Relaxed structures from a DFT study of interstitial H in amorphous In-Sb oxide (In:Sb = 5:1)

They can include metastable forms and reference structures, such as a clean host or a free molecule. Learned potentials proposed many of the starting structures, and made any amorphous part.

A periodic cell (HIn50O100Sb10, charge +1), relaxed in r2SCAN:
161
Lattice="12.7614 0 0 0 12.7614 0 0 0 12.7614" pbc="T T T"
O 12.48 6.256 0.014
O 2.877 11.755 0.227
O 9.162 11.221 0.367
In 5.01 2.328 0.621
O 9.244 1.48 0.651
O 3.993 9.386 0.907
In 7.528 12.634 0.865
Sb 1.443 6.26 1.045
In 1.258 0.501 1.114
O 2.814 2.202 1.138
O 12.067 11.842 1.061
In 4.812 5.923 1.207
In 8.369 9.529 1.178
O 12.335 1.792 1.362
O 10.537 4.455 1.394
O 7.812 5.288 1.369
In 11.339 7.489 1.419
O 5.471 0.402 1.596
In 8.632 3.327 1.595
O 1.467 9.71 1.584
In 4.595 11.294 1.649
In 10.732 0.503 1.949
O 6.649 2.655 1.902
O 1.012 4.559 1.943
O 3.041 6.922 1.949
O 9.277 7.746 2.115
O 0.426 7.223 2.42
O 6.022 7.284 2.385
O 6.685 10.469 2.386
In 11.98 3.519 2.611
O 11.358 9.239 2.64
O 4.196 4.538 2.724
O 8.375 0.114 2.781
In 0.045 10.732 2.828
In 2.481 3.307 2.893
In 2.659 8.75 3.04
O 1.426 12.38 3.005
O 10.177 2.318 3.092
In 7.806 6.304 3.168
O 9.059 10.325 3.184
In 5.765 1.65 3.506
O 4.162 10.219 3.522
In 5.811 8.866 3.693
O 11.502 12.135 3.841
O 3.587 1.645 3.928
O 0.629 2.651 3.916
Sb 9.919 8.743 3.866
Sb 7.636 11.478 3.913
O 10.834 7.102 4.256
O 6.011 12.523 4.344
O 7.625 2.363 4.42
O 0.947 9.272 4.439
O 8.153 7.981 4.451
In 0.457 0.678 4.556
O 8.819 4.834 4.627
O 12.48 5.21 4.566
In 4.212 5.448 4.604
O 6.334 5.503 4.57
In 0.188 7.266 4.581
O 3.171 7.37 4.644
In 9.439 1.418 4.812
O 2.724 3.974 5.118
O 6.808 10.204 5.137
O 5.333 3.103 5.184
Sb 7.169 3.967 5.343
O 8.698 12.224 5.393
O 10.547 9.603 5.457
O 5.554 8.026 5.648
O 11.365 1.145 5.706
In 10.582 5.491 5.727
In 4.85 11.373 5.701
Sb 3.545 2.239 5.795
In 0.639 3.814 5.819
In 11.124 11.623 6
O 3.44 9.877 6.211
O 0.618 12.054 6.162
O 1.62 1.851 6.323
In 7.488 8.291 6.426
O 4.052 0.467 6.518
Sb 3.787 7.926 6.505
In 1.298 10.066 6.473
O 4.105 6.003 6.712
O 9.011 2.375 6.768
O 11.499 3.925 6.779
O 12.163 7.102 6.771
O 9.391 6.783 6.921
O 1.809 7.965 6.953
O 7.095 4.139 7.243
In 10.658 8.572 7.382
O 8.682 9.724 7.436
In 7.811 11.787 7.374
In 10.919 2.055 7.527
O 3.999 2.942 7.548
O 1.297 4.993 7.547
O 12.082 10.145 7.487
O 5.771 11.043 7.569
O 10.006 12.529 7.574
O 6.782 0.934 7.666
In 1.283 0.334 7.967
Sb 0.719 6.854 8.237
Sb 7.755 2.526 8.259
In 3.423 4.801 8.295
O 4.411 8.359 8.317
O 7.252 7.525 8.359
O 2.057 10.879 8.421
In 4.762 1.181 8.55
O 12.534 2.168 8.82
In 8.787 6.126 8.881
In 4.129 10.359 8.912
O 9.039 4.053 8.992
O 2.755 0.925 9.242
O 2.384 6.692 9.196
In 0.484 4.022 9.383
O 9.864 7.912 9.4
O 0.066 8.304 9.401
O 12.535 12.469 9.411
O 8.937 1.495 9.464
O 6.256 2.704 9.481
O 12.256 5.846 9.469
In 8.239 9.237 9.475
O 8.241 11.357 9.541
In 10.31 12.059 9.508
In 0.272 10.393 9.556
In 5.696 7.272 9.688
H 9.585 3.78 9.772
O 4.779 5.419 9.771
O 4.805 12.197 9.907
O 2.45 4.079 10.057
O 6.254 9.411 10.215
O 10.951 10.297 10.339
O 7.363 5.993 10.557
In 6.608 11.705 10.737
In 11.444 7.516 10.829
In 12.287 1.425 10.882
In 6.21 4.207 10.911
O 10.54 2.935 11.031
O 3.562 9.794 11.02
In 3.156 0.094 11.145
In 3.093 6.316 11.057
O 10.486 0.329 11.327
Sb 9.02 1.777 11.457
O 4.161 1.906 11.539
O 0.247 3.451 11.461
O 10.086 5.975 11.458
O 0.716 10.359 11.641
O 7.412 0.644 11.67
O 1.337 0.996 11.812
In 2.335 3.079 11.933
O 7.986 3.367 11.931
O 4.901 7.093 11.882
In 11.345 4.468 12.245
In 5.504 9.061 12.216
O 1.913 7.747 12.348
In 8.292 6.355 12.419
In 11.16 10.718 12.365
O 7.543 8.306 12.52
O 10.887 8.631 12.523
Sb 2.309 9.734 12.555
O 5.182 4.319 12.679
O 2.577 5.137 12.667
O 6.169 11.063 12.659

A periodic cell (HIn50O100Sb10, charge +1), relaxed in HSE06:
161
Lattice="12.7614 0 0 0 12.7614 0 0 0 12.7614" pbc="T T T"
O 12.448 6.255 0.079
O 2.902 11.777 0.188
O 9.158 11.201 0.366
O 9.234 1.465 0.652
In 4.966 2.334 0.655
In 7.522 12.609 0.845
O 3.994 9.418 0.869
Sb 1.424 6.249 1.049
In 1.275 0.537 1.092
O 2.791 2.25 1.131
O 12.03 11.833 1.075
In 4.826 5.932 1.234
In 8.358 9.537 1.206
O 12.339 1.771 1.3
O 7.821 5.345 1.346
In 8.53 3.352 1.432
O 10.487 4.312 1.373
In 11.389 7.593 1.416
O 5.465 0.398 1.579
O 1.493 9.772 1.593
In 4.604 11.287 1.652
In 10.74 0.504 1.941
O 6.605 2.683 1.926
O 1.005 4.561 1.946
O 3.035 6.923 1.907
O 9.319 7.777 2.117
O 0.462 7.265 2.419
O 6.022 7.272 2.424
O 6.666 10.442 2.381
In 11.973 3.437 2.558
O 4.163 4.579 2.745
O 11.378 9.275 2.687
O 8.306 0.081 2.759
In 0.064 10.771 2.831
In 2.48 3.324 2.908
In 2.634 8.727 3.025
O 1.4 12.444 2.982
O 10.285 2.183 3.166
In 7.812 6.304 3.172
O 9.028 10.314 3.201
In 5.792 1.625 3.519
O 4.136 10.178 3.479
In 5.767 8.854 3.709
O 3.598 1.675 3.924
O 0.619 2.669 3.918
Sb 9.92 8.756 3.872
Sb 7.592 11.462 3.9
O 11.539 12.112 3.9
O 10.845 7.13 4.262
O 5.954 12.483 4.311
O 7.664 2.342 4.432
O 8.181 7.96 4.452
O 0.972 9.268 4.455
In 0.448 0.694 4.574
O 8.815 4.844 4.625
O 12.537 5.287 4.603
In 4.223 5.453 4.631
O 6.338 5.47 4.566
In 0.183 7.307 4.585
O 3.207 7.374 4.65
In 9.459 1.362 4.852
O 2.746 3.974 5.122
O 6.77 10.185 5.112
O 5.365 3.065 5.178
Sb 7.184 3.944 5.32
O 8.613 12.228 5.372
O 10.52 9.607 5.469
In 10.594 5.517 5.69
O 5.565 7.993 5.666
In 4.862 11.371 5.736
O 11.379 1.083 5.796
Sb 3.557 2.245 5.787
In 0.671 3.862 5.805
In 11.184 11.595 6.035
O 3.469 9.856 6.201
O 0.683 12.042 6.155
O 1.634 1.865 6.315
In 7.5 8.225 6.411
O 4.067 0.477 6.497
Sb 3.798 7.912 6.514
In 1.332 10.051 6.483
O 11.504 3.942 6.69
O 4.081 5.995 6.743
O 9.034 2.307 6.812
O 12.174 7.155 6.793
O 9.415 6.765 6.93
O 1.843 7.966 6.998
O 7.142 4.096 7.21
In 10.649 8.578 7.372
O 8.639 9.671 7.418
In 7.821 11.76 7.372
In 10.95 2.142 7.516
O 4.024 2.945 7.526
O 12.109 10.127 7.474
O 1.273 5.025 7.551
O 5.773 11.053 7.592
O 9.94 12.377 7.554
O 6.789 0.924 7.71
In 1.313 0.317 7.94
Sb 0.71 6.87 8.244
Sb 7.761 2.515 8.271
In 3.403 4.781 8.341
O 7.251 7.463 8.34
O 4.396 8.342 8.329
O 2.074 10.853 8.421
In 4.773 1.17 8.516
O 12.475 2.233 8.855
In 8.801 6.111 8.879
In 4.128 10.341 8.94
O 9.055 4.044 8.992
O 2.795 0.864 9.199
O 2.319 6.601 9.267
In 0.473 4.065 9.401
O 9.846 7.922 9.395
O 0.092 8.315 9.427
In 8.203 9.214 9.435
O 12.546 12.498 9.353
O 8.925 1.491 9.483
O 6.268 2.742 9.476
O 12.226 5.872 9.451
In 10.314 12.069 9.49
In 0.285 10.415 9.555
O 8.242 11.313 9.554
In 5.704 7.242 9.666
H 9.586 3.765 9.778
O 4.724 5.443 9.831
O 2.425 3.856 9.948
O 4.81 12.18 9.928
O 6.251 9.345 10.205
O 10.994 10.34 10.335
O 7.358 5.966 10.557
In 6.62 11.712 10.723
In 11.43 7.539 10.807
In 12.29 1.459 10.87
In 6.164 4.209 10.932
O 3.55 9.7 11.007
In 3.168 0.15 11.134
O 10.507 2.95 11.05
In 3.091 6.556 11.12
O 10.507 0.345 11.302
Sb 9.029 1.759 11.459
O 0.219 3.489 11.469
O 10.083 6.011 11.479
O 4.161 1.938 11.562
O 0.755 10.422 11.629
O 7.443 0.62 11.663
O 1.34 1.027 11.792
In 2.327 3.124 11.906
O 4.931 7.099 11.946
O 7.959 3.328 11.952
In 5.514 9.072 12.207
In 11.318 4.487 12.252
In 8.279 6.405 12.397
O 1.861 7.811 12.39
In 11.142 10.749 12.353
O 7.542 8.327 12.548
O 10.945 8.665 12.497
O 2.499 5.196 12.562
Sb 2.314 9.783 12.557
O 6.186 11.06 12.634
O 5.181 4.323 12.719

A periodic cell (HIn50O100Sb10, charge -1), relaxed in r2SCAN:
161
Lattice="12.7614 0 0 0 12.7614 0 0 0 12.7614" pbc="T T T"
O 12.394 6.324 0.072
O 2.962 11.809 0.166
O 9.179 11.318 0.379
In 4.931 2.224 0.615
O 9.197 1.614 0.714
In 7.526 12.689 0.846
O 4 9.44 0.896
Sb 1.414 6.325 1.017
In 1.242 0.667 1.13
O 2.778 2.34 1.103
O 7.379 5.509 1.052
In 4.885 5.927 1.114
In 8.414 9.599 1.134
O 12.255 1.866 1.175
O 12.009 11.882 1.193
O 10.452 4.451 1.378
In 11.36 7.608 1.448
In 8.414 3.579 1.473
O 5.485 0.38 1.554
O 1.543 9.917 1.727
In 4.66 11.283 1.684
O 6.573 2.656 1.815
O 3.059 6.967 1.833
In 10.662 0.572 1.925
O 1.034 4.607 1.875
O 9.268 7.791 2.068
O 6.703 10.458 2.345
O 0.472 7.325 2.421
In 11.973 3.488 2.519
O 5.89 7.318 2.505
O 8.393 0.135 2.729
O 4.278 4.689 2.725
O 11.399 9.272 2.755
In 2.556 3.454 2.89
In 0.059 10.842 2.948
In 7.713 6.389 2.984
In 2.713 8.728 3.039
O 1.356 12.586 3.026
O 9.067 10.355 3.166
O 10.517 2.128 3.347
O 8.278 4.468 3.441
In 5.896 1.71 3.514
O 4.179 10.238 3.553
O 3.676 1.752 3.838
In 5.865 8.917 3.788
O 0.664 2.756 3.869
Sb 9.888 8.78 3.898
Sb 7.635 11.532 3.878
O 11.543 12.146 4.069
O 10.799 7.102 4.225
O 5.959 12.528 4.203
O 8.117 8.012 4.387
O 1.012 9.36 4.492
O 7.692 2.148 4.637
O 12.65 5.409 4.626
In 0.196 7.436 4.579
O 3.243 7.354 4.635
In 0.388 0.805 4.657
In 4.495 5.447 4.666
O 5.439 3.351 4.946
In 9.605 1.315 4.997
O 2.828 4.048 5.071
O 6.654 5.779 5.057
O 6.788 10.31 5.122
Sb 7.408 3.961 5.248
O 8.674 12.203 5.363
O 10.555 9.593 5.488
In 4.839 11.358 5.634
Sb 3.634 2.301 5.708
H 9.066 4.411 5.725
O 5.553 8.125 5.742
In 0.773 3.925 5.773
In 10.785 5.636 5.81
O 11.488 1.119 6.131
O 3.456 9.846 6.239
In 11.261 11.607 6.151
O 0.754 12.097 6.232
O 1.688 1.953 6.258
O 4.163 0.517 6.353
In 7.492 7.652 6.385
Sb 3.772 7.889 6.509
O 11.611 3.977 6.644
In 1.371 10.104 6.578
O 4.121 5.979 6.748
O 12.099 7.207 6.823
O 9.071 2.006 6.917
O 9.4 6.7 6.934
O 1.797 7.924 6.971
O 6.955 3.816 7.142
O 8.452 9.431 7.333
In 7.766 11.558 7.285
In 10.535 8.65 7.409
O 4.12 2.926 7.456
O 1.301 5.056 7.545
O 12.145 10.089 7.52
O 5.666 11.063 7.562
O 9.844 11.948 7.599
O 6.827 0.761 7.838
In 10.83 2.494 7.785
In 1.081 0.619 7.942
Sb 7.767 2.458 8.287
In 3.439 4.736 8.339
Sb 0.679 6.884 8.26
In 4.785 1.06 8.427
O 7.262 7.221 8.389
O 4.287 8.216 8.374
O 2.1 10.678 8.543
O 9.166 3.878 8.778
O 12.553 2.298 8.895
In 4.162 10.256 8.922
O 2.783 0.752 9.05
In 8.914 5.909 9.004
O 12.138 5.869 9.39
O 2.225 6.46 9.377
O 9.81 7.905 9.388
In 8.052 9.092 9.377
O 12.468 12.55 9.376
O 9.005 1.39 9.549
In 0.557 4.15 9.484
O 0.166 8.317 9.534
O 6.292 2.599 9.552
In 0.276 10.47 9.581
O 8.187 11.179 9.59
In 10.213 12.097 9.555
In 5.669 7.098 9.659
O 2.483 3.593 9.81
O 4.772 5.296 9.792
O 4.742 12.089 9.961
O 6.079 9.246 10.116
O 11.012 10.332 10.36
O 7.345 5.874 10.561
In 6.622 11.839 10.691
In 11.382 7.673 10.831
In 6.143 4.12 10.947
In 3.077 0.171 11.041
In 12.3 1.504 10.968
O 3.397 9.434 11.045
In 2.966 7.145 11.121
O 10.65 2.892 11.17
O 10.522 0.301 11.423
O 10.085 6.034 11.378
Sb 9.068 1.83 11.496
O 4.16 1.874 11.502
O 0.338 3.601 11.527
O 7.429 0.716 11.684
O 0.716 10.582 11.7
O 1.328 1.006 11.818
In 2.524 3.343 11.878
O 8.01 3.422 11.941
O 4.925 7.109 11.936
In 11.344 4.535 12.246
In 5.522 9.103 12.18
In 8.288 6.492 12.29
O 2.444 5.459 12.367
O 7.592 8.445 12.403
In 11.175 10.862 12.367
O 1.627 8.007 12.512
O 4.903 4.211 12.614
O 10.857 8.751 12.567
O 6.201 11.075 12.582
Sb 2.263 9.915 12.659

A periodic cell (HIn50O100Sb10, charge -1), relaxed in HSE06:
161
Lattice="12.7614 0 0 0 12.7614 0 0 0 12.7614" pbc="T T T"
O 2.966 11.802 0.129
O 12.406 6.288 0.161
O 9.158 11.272 0.364
In 4.922 2.235 0.625
O 9.17 1.601 0.711
In 7.512 12.644 0.83
O 3.999 9.447 0.856
O 7.435 5.511 1.046
In 1.256 0.693 1.12
O 2.769 2.362 1.112
In 4.88 5.926 1.124
Sb 1.423 6.314 1.053
O 12.256 1.842 1.152
In 8.409 9.576 1.166
O 11.947 11.857 1.2
O 10.454 4.352 1.394
In 11.411 7.662 1.436
O 5.48 0.367 1.525
In 8.381 3.573 1.461
In 4.66 11.274 1.647
O 1.556 9.95 1.713
O 6.541 2.658 1.837
O 3.072 6.976 1.824
In 10.641 0.571 1.873
O 1.043 4.615 1.931
O 9.321 7.794 2.081
O 6.701 10.452 2.327
O 0.519 7.364 2.436
In 11.975 3.422 2.507
O 5.922 7.307 2.485
O 8.371 0.088 2.709
O 4.261 4.71 2.744
O 11.412 9.28 2.774
In 2.559 3.458 2.911
In 0.062 10.859 2.938
In 7.732 6.377 2.978
In 2.692 8.735 3.019
O 1.313 12.626 3.003
O 9.046 10.317 3.186
O 10.57 2.019 3.37
O 8.263 4.454 3.431
In 5.896 1.694 3.526
O 4.17 10.219 3.498
O 3.672 1.76 3.848
In 5.822 8.901 3.754
O 0.648 2.767 3.891
Sb 9.907 8.762 3.903
Sb 7.617 11.504 3.864
O 11.589 12.084 4.139
O 10.849 7.115 4.247
O 5.95 12.507 4.19
O 8.156 7.969 4.383
O 1.023 9.39 4.501
O 7.699 2.147 4.625
O 3.236 7.377 4.625
In 0.235 7.479 4.582
In 0.358 0.81 4.666
In 4.496 5.443 4.682
O 12.738 5.488 4.723
In 9.587 1.282 5.008
O 5.436 3.315 4.96
O 6.634 5.743 5.041
O 2.839 4.042 5.079
O 6.757 10.274 5.076
Sb 7.411 3.951 5.242
O 8.619 12.193 5.359
O 10.534 9.577 5.5
In 4.856 11.364 5.642
Sb 3.642 2.308 5.709
H 9.038 4.4 5.729
O 5.543 8.094 5.703
In 0.798 3.941 5.791
In 10.854 5.693 5.846
O 11.472 1.108 6.136
O 3.462 9.859 6.211
In 11.285 11.593 6.178
O 1.698 1.967 6.263
O 0.777 12.124 6.263
O 4.19 0.536 6.35
In 7.488 7.692 6.356
Sb 3.765 7.904 6.484
O 11.603 3.971 6.588
In 1.385 10.13 6.582
O 4.08 5.996 6.739
O 9.069 1.985 6.932
O 9.394 6.699 6.913
O 12.095 7.228 6.902
O 1.801 7.942 6.978
O 6.956 3.781 7.129
O 8.447 9.435 7.327
In 7.769 11.576 7.298
In 10.533 8.659 7.415
O 4.098 2.935 7.459
O 12.152 10.094 7.518
O 1.29 5.072 7.585
O 5.681 11.056 7.553
O 9.842 11.937 7.597
In 10.835 2.508 7.744
O 6.826 0.764 7.868
In 1.088 0.643 7.951
Sb 7.77 2.458 8.292
In 3.433 4.749 8.344
Sb 0.704 6.91 8.29
O 7.231 7.222 8.342
O 4.314 8.249 8.327
In 4.785 1.082 8.418
O 2.103 10.67 8.545
O 9.154 3.889 8.755
O 12.526 2.323 8.896
In 8.844 5.909 8.919
In 4.155 10.263 8.916
O 2.791 0.762 9.051
In 8.035 9.09 9.347
O 12.191 5.896 9.44
O 2.268 6.519 9.377
O 9.776 7.889 9.379
O 12.474 12.569 9.37
In 0.547 4.154 9.5
O 0.157 8.337 9.542
In 10.205 12.109 9.549
O 8.993 1.409 9.561
O 6.305 2.615 9.554
In 5.648 7.103 9.625
In 0.277 10.486 9.583
O 8.171 11.171 9.582
O 4.813 5.287 9.747
O 2.474 3.643 9.833
O 4.742 12.09 9.95
O 6.091 9.202 10.117
O 11.011 10.364 10.347
O 7.361 5.888 10.535
In 6.616 11.846 10.679
In 11.363 7.662 10.799
In 6.153 4.138 10.939
In 3.079 0.188 11.038
In 12.286 1.511 10.968
O 3.382 9.42 11.034
O 10.638 2.887 11.206
In 2.948 7.15 11.16
O 10.508 0.309 11.411
Sb 9.059 1.827 11.499
O 4.129 1.891 11.529
O 0.323 3.597 11.534
O 10.118 6.057 11.457
O 7.446 0.689 11.682
O 0.722 10.579 11.692
O 1.314 1 11.812
In 2.502 3.349 11.886
O 7.992 3.4 11.941
O 4.911 7.1 11.926
In 5.527 9.083 12.171
In 11.338 4.531 12.277
In 8.288 6.498 12.268
O 2.432 5.453 12.393
In 11.154 10.852 12.355
O 1.625 8.007 12.539
O 7.574 8.424 12.46
O 10.915 8.75 12.536
O 6.19 11.062 12.548
O 4.943 4.224 12.622
Sb 2.264 9.915 12.642

A periodic cell (HIn50O100Sb10, charge +1), relaxed in r2SCAN:
161
Lattice="12.7614 0 0 0 12.7614 0 0 0 12.7614" pbc="T T T"
O 12.518 6.289 0.067
O 2.876 11.783 0.255
O 9.17 11.261 0.366
O 9.246 1.483 0.637
In 5.057 2.356 0.598
In 7.56 12.682 0.837
O 4.009 9.425 0.909
In 1.282 0.515 1.143
Sb 1.474 6.284 1.076
O 12.061 11.87 1.105
O 2.846 2.208 1.151
In 4.822 5.943 1.178
In 8.389 9.569 1.171
O 7.805 5.335 1.33
O 12.362 1.806 1.368
O 10.551 4.478 1.394
In 11.368 7.514 1.435
In 8.639 3.371 1.515
O 5.503 0.433 1.589
O 1.462 9.742 1.6
In 4.614 11.33 1.642
In 10.724 0.548 1.946
O 6.665 2.703 1.901
O 1.036 4.595 1.994
O 3.071 6.966 1.965
O 9.278 7.779 2.1
O 6.022 7.323 2.353
O 6.693 10.501 2.376
O 0.461 7.247 2.473
In 11.99 3.528 2.601
O 11.361 9.281 2.631
O 4.197 4.571 2.701
O 8.38 0.137 2.772
In 2.503 3.312 2.895
In 0.036 10.767 2.866
O 1.404 12.406 3.049
O 10.2 2.332 3.098
In 7.785 6.334 3.132
In 2.638 8.783 3.062
O 9.068 10.358 3.189
In 5.778 1.652 3.48
O 4.154 10.254 3.523
In 5.805 8.908 3.649
Sb 9.922 8.766 3.847
O 3.576 1.629 3.918
O 0.64 2.672 3.921
Sb 7.649 11.514 3.912
O 11.489 12.188 3.926
O 10.871 7.125 4.179
O 6.015 12.535 4.344
O 7.629 2.343 4.424
O 8.172 7.984 4.441
O 6.32 5.513 4.521
O 0.927 9.308 4.465
In 0.437 0.715 4.599
O 8.797 4.832 4.558
O 12.393 5.157 4.636
In 4.199 5.482 4.58
In 0.217 7.259 4.612
O 3.067 7.365 4.666
In 9.485 1.475 4.85
O 5.313 3.103 5.116
O 2.735 3.983 5.1
O 6.814 10.213 5.111
Sb 7.138 3.964 5.291
O 10.562 9.598 5.448
O 8.712 12.26 5.402
In 10.489 5.565 5.612
O 5.509 8.047 5.596
In 4.84 11.386 5.686
O 11.418 1.364 5.78
Sb 3.563 2.24 5.779
In 0.667 3.795 5.819
In 11.123 11.615 6.016
O 3.421 9.891 6.202
O 0.58 12.082 6.208
O 1.628 1.873 6.332
In 7.448 8.355 6.386
O 4.069 0.481 6.521
Sb 3.761 7.942 6.5
In 1.286 10.089 6.49
O 4.097 6.024 6.697
O 12.163 7.099 6.739
O 9.021 2.443 6.762
O 9.376 6.82 6.867
O 11.367 4.083 6.988
O 1.793 7.98 6.991
O 6.98 4.156 7.163
In 10.634 8.569 7.366
O 8.674 9.764 7.404
In 7.803 11.857 7.377
O 4.014 2.958 7.523
O 1.305 4.95 7.525
O 12.071 10.128 7.513
O 5.785 11.047 7.543
O 10.055 12.551 7.581
O 6.825 1 7.714
In 10.819 1.992 7.698
H 11.498 4.648 7.778
In 1.264 0.368 7.997
Sb 0.698 6.827 8.225
Sb 7.773 2.661 8.282
In 3.471 4.812 8.288
O 7.218 7.54 8.299
O 4.375 8.373 8.314
O 2.058 10.881 8.43
In 4.789 1.234 8.57
O 12.543 2.197 8.841
In 8.719 6.07 8.805
In 4.146 10.383 8.909
O 8.875 4.075 9.046
O 2.764 0.941 9.246
O 2.337 6.625 9.215
O 12.182 5.739 9.309
O 9.037 1.527 9.425
O 9.802 7.891 9.353
O 0.048 8.253 9.425
In 8.19 9.236 9.417
O 12.538 12.462 9.434
O 6.238 2.737 9.5
In 0.597 4.008 9.462
O 8.253 11.358 9.526
In 10.329 12.009 9.517
In 0.297 10.373 9.568
In 5.695 7.312 9.68
O 4.804 5.46 9.765
O 4.821 12.22 9.888
O 2.558 4.055 10.075
O 6.222 9.441 10.184
O 10.98 10.241 10.352
O 7.364 6.094 10.576
In 6.629 11.759 10.721
In 11.34 7.65 10.816
In 12.307 1.419 10.933
In 6.3 4.262 10.899
O 3.553 9.864 11.028
In 3.164 0.085 11.145
In 3.12 6.323 11.067
O 10.69 2.843 11.205
O 10.497 0.269 11.329
Sb 9.076 1.812 11.418
O 0.331 3.521 11.509
O 10.139 6.065 11.533
O 7.445 0.696 11.628
O 4.179 1.879 11.554
O 0.717 10.377 11.656
O 1.357 1.006 11.831
O 4.902 7.137 11.889
In 2.389 3.086 11.968
O 8.05 3.396 11.956
In 11.377 4.521 12.238
In 5.509 9.108 12.207
In 8.313 6.439 12.416
O 1.944 7.771 12.363
In 11.165 10.775 12.377
O 7.549 8.38 12.499
O 5.205 4.34 12.638
O 10.871 8.691 12.571
Sb 2.314 9.757 12.575
O 6.176 11.114 12.637
O 2.616 5.163 12.699

A periodic cell (HIn50O100Sb10, charge +1), relaxed in HSE06:
161
Lattice="12.7614 0 0 0 12.7614 0 0 0 12.7614" pbc="T T T"
O 12.483 6.283 0.174
O 2.903 11.807 0.201
O 9.177 11.262 0.388
O 9.223 1.493 0.633
In 5 2.359 0.63
In 7.552 12.67 0.826
O 4.019 9.463 0.875
In 1.306 0.569 1.119
O 2.821 2.271 1.127
Sb 1.465 6.274 1.093
O 12.037 11.88 1.127
In 4.839 5.957 1.202
In 8.397 9.579 1.197
O 12.37 1.816 1.259
In 8.53 3.416 1.349
O 7.812 5.402 1.301
O 10.501 4.339 1.366
In 11.418 7.603 1.465
O 5.486 0.425 1.576
O 1.498 9.818 1.626
In 4.623 11.321 1.656
In 10.737 0.578 1.885
O 6.632 2.705 1.89
O 3.073 6.975 1.927
O 1.046 4.597 2.003
O 9.315 7.813 2.12
O 6.029 7.312 2.393
O 6.677 10.472 2.376
In 11.996 3.462 2.542
O 0.52 7.293 2.495
O 4.174 4.615 2.719
O 11.383 9.316 2.687
O 8.305 0.111 2.763
In 2.516 3.326 2.908
In 0.06 10.809 2.885
O 1.382 12.486 3.017
In 7.8 6.343 3.139
In 2.598 8.754 3.069
O 10.363 2.176 3.186
O 9.04 10.346 3.212
In 5.823 1.619 3.481
O 4.12 10.212 3.49
In 5.755 8.897 3.654
O 3.595 1.655 3.901
O 0.633 2.683 3.917
Sb 9.929 8.78 3.868
Sb 7.61 11.492 3.906
O 11.554 12.126 4.013
O 10.884 7.147 4.183
O 5.966 12.491 4.319
O 7.693 2.349 4.38
O 6.331 5.468 4.502
O 8.207 7.964 4.46
O 0.949 9.303 4.505
In 0.429 0.726 4.623
O 8.806 4.85 4.562
In 4.22 5.489 4.608
In 0.21 7.286 4.629
O 12.433 5.213 4.668
O 3.079 7.353 4.687
In 9.502 1.405 4.873
O 5.369 3.039 5.104
O 2.774 3.979 5.09
O 6.773 10.186 5.091
Sb 7.168 3.937 5.263
O 8.632 12.257 5.395
O 10.537 9.607 5.472
In 10.508 5.569 5.591
O 5.504 8.008 5.602
In 4.852 11.377 5.73
Sb 3.588 2.24 5.758
In 0.711 3.833 5.795
O 11.417 1.26 5.861
In 11.193 11.603 6.07
O 3.45 9.864 6.201
O 0.656 12.081 6.236
O 1.649 1.895 6.314
In 7.434 8.345 6.362
O 4.098 0.488 6.488
Sb 3.764 7.92 6.515
In 1.322 10.077 6.524
O 4.083 6.009 6.738
O 12.189 7.164 6.737
O 9.01 2.387 6.771
O 11.379 4.067 6.942
O 9.428 6.8 6.881
O 7.01 4.127 7.124
O 1.831 7.976 7.072
In 10.627 8.571 7.353
O 8.633 9.743 7.386
In 7.821 11.858 7.39
O 4.051 2.957 7.487
O 1.309 4.986 7.491
O 12.083 10.119 7.523
O 5.793 11.053 7.574
O 10.015 12.477 7.592
In 10.806 2.021 7.705
H 11.518 4.643 7.723
O 6.833 0.992 7.765
In 1.235 0.405 7.995
Sb 0.673 6.818 8.226
Sb 7.772 2.669 8.285
In 3.442 4.776 8.336
O 7.215 7.493 8.259
O 4.36 8.344 8.333
In 4.794 1.215 8.523
O 2.077 10.804 8.457
In 8.736 6.062 8.781
O 12.506 2.199 8.857
O 8.908 4.075 8.988
In 4.143 10.355 8.95
O 2.807 0.835 9.179
O 12.124 5.704 9.198
O 2.21 6.474 9.334
O 9.76 7.92 9.346
O 9.028 1.546 9.431
In 0.572 4.03 9.436
In 8.135 9.226 9.365
O 12.546 12.457 9.424
O 6.236 2.784 9.48
O 0.036 8.232 9.453
O 8.261 11.326 9.544
In 10.351 11.988 9.519
In 5.705 7.27 9.642
In 0.325 10.369 9.583
O 4.71 5.493 9.84
O 2.516 3.738 9.905
O 4.825 12.195 9.919
O 6.208 9.372 10.174
O 11.019 10.244 10.378
O 7.346 6.06 10.554
In 6.644 11.775 10.712
In 11.271 7.762 10.811
In 12.303 1.461 10.943
In 6.218 4.265 10.912
O 3.533 9.715 11.021
In 3.172 0.159 11.126
In 3.098 6.638 11.136
O 10.673 2.849 11.233
O 10.504 0.281 11.31
Sb 9.079 1.802 11.407
O 0.306 3.588 11.487
O 10.148 6.128 11.546
O 7.472 0.683 11.623
O 4.18 1.924 11.563
O 0.745 10.424 11.663
O 1.361 1.052 11.807
In 2.383 3.16 11.915
O 8.027 3.379 11.919
O 4.938 7.143 11.97
In 11.354 4.556 12.234
In 5.529 9.118 12.202
In 8.295 6.482 12.373
O 1.873 7.85 12.429
In 11.158 10.809 12.39
O 7.563 8.404 12.52
O 2.542 5.243 12.579
O 10.9 8.739 12.599
Sb 2.322 9.814 12.592
O 6.208 11.111 12.615
O 5.205 4.341 12.686
